crystal, symmetry, case, method, remark, result
SnGeO4, Pmn2_1, shear strain of +3.38% between the [001] and [100] directions, GGA-PBE, doubtful: the differences between the cells may be largely numerical noise or rounding, effective mass of electrons 0.17 m_0
CuPt-ordered Ga2PAs, R3m, +1% uniaxial strain along [11-20], GFN1-xTB (tight binding), -, lowest optical phonon frequency at Γ (imaginary shown as negative) 58.49 1/cm
Pt8GeSi7, Pm, -, SevenNet-l3i5 (machine-learned potential), without LO-TO splitting, highest-frequency Γ mode without LO–TO splitting 372 1/cm
Ca2BaPAs, P4mm, -1.6% equibiaxial strain in (100), SevenNet-l3i5 (machine-learned potential), -, ΔE vs. the undeformed cell 3.072 meV per atom; half-trace of the in-plane stress tensor (compression negative) -0.840 GPa